DFT results

| formula | symmetry | system | functional | result |
|---|---|---|---|---|
| Y2STeH2 | P-3m1, No. 164 | - | SevenNet-l3i5 (machine-learned potential) | modulus of rigidity (Hill average) 45.79 GPa; aggregate Young's modulus Y (VRH) 116.6 GPa; C11 159.6 GPa; C12 63.86 GPa; C13 51.17 GPa; C33 126.9 GPa |
| Rb2ZrI3Br3 | R-3m, No. 166 | 3 GPa | WC | calculated minimum direct band gap 1.560 eV |
| Sc4CPb2 | I4/mmm | - | HSEsol | mean atomic volume 21.0 A^3/atom |
| Pb2AlTaO6 | P4/mmm | on the lattice of Pb2FeTaO6 | r2SCAN | ⟨dNN⟩ 2.128 Å; mean distance between the aluminum site and the 6 closest atoms 2.002 Å |